{"compound": "the reaction NbF5* + SiI3* → NbF4* + SiFI3* on Si-terminated NbSi2(10-12)", "method": "rev-vdW-DF2", "remark": "further bonds break past the saddle", "stretched Nb-F bond length in the TS geometry (bond breaking) [Å]": 2.40, "length of the forming F-Si bond in the transition state [Å]": 2.25, "rigid-slab imaginary frequency at the first-order saddle point, given as a positive number [1/cm]": 176, "Bader charge on the adsorbate in the transition state (net) [e]": -1.79, "zero-point vibrational energy correction to the forward reaction barrier [eV]": 0.00}